First-principles data

monoclinic RbCaBrI2 (space group No. 11), (010) slab, 9.2 Å film / HISS / electron affinity (EA): 1.88 eV
WSi (space group P4/nmm), (110) surface, 11.2 Å film / mBEEF / WF: 4.59 eV